DFT-LDA predicts that K3ClBr2 (space group P-3m1) has a bulk modulus of 22 GPa.
AK13 gives C2H10BN (space group P21/c) (remark: doubtful) a hole mass (harmonic mean over directions) of 4.234 m_e.
r²SCAN predicts that Ni3B2 (space group Immm) (uniaxial [001] strain of +2%) has a longest distance from Ni to its first shell of neighbours of 2.770 Å and a mean transverse strain of -0.546 %.
PET-OMat-S (machine-learned potential) predicts that InPSTe2 (space group Imm2) (external pressure of 1 GPa) (remark: doubtful: it relaxed to a cell whose proportions differ from the given one's by over 8%) has a volume of 25.5 Å³/atom.
GGA-PBEsol gives KTlO (space group C2/m) (uniaxial [010] strain of -2.4%) a hole mass (harmonic mean over directions) of 1.450 m_e, an energy relative to the unstrained cell of 2.370 meV/atom and a uniaxial stress, positive in tension of -1.285 GPa.
r²SCAN predicts that ZrHf2Al4 (space group I4/mmm) has a formation energy of -0.41 eV/atom.
PET-OMat-S (machine-learned potential) gives PtNi3S6 (space group R-3) (ordered R-3 structure with 50% unlike-atom pairs) a transverse speed of sound in a polycrystal of 2.622 km/s and an elastic Debye temperature of 350.5 K.
rSCAN gives RbHg2GaTe4 (space group I222) (remark: doubtful: it includes the strain energy of another functional's geometry) a formation energy of -0.53 eV/atom.
HSE06+D3 predicts that C10H6I2N2O4 (space group P-1) has a volume of 13.8 Å³/atom.
In the lab, NbPt (phase not stated) shows a band gap of 0 eV (a metal, no gap). BLYP predicts that NbPt (space group P2/m) has a theoretical band gap of 0.00 eV.
HSE predicts that ZrSc2Pt3Zn3 (space group Amm2) has a theoretical band gap of 0.00 eV.
r2SCAN+rVV10 gives ZrSn3Se6Te2 (space group P3m1) a density of 5.857 g/cm³, a mean distance to the nearest neighbour of 2.757 Å, a lattice constant a of 3.880 Å, a lattice constant c of 25.58 Å and a mean distance from the Sn site to its 6 nearest neighbours of 2.791 Å.